DFT results

C16H22Br6F2N2Sn [P-1] by HSE06+D3(BJ) (remark: doubtful: the cell isn't fully relaxed) -> bulk modulus 10 GPa
monoclinic MnGeO4 [C2/m] by r²SCAN+rVV10 -> formation energy -1.85 eV/atom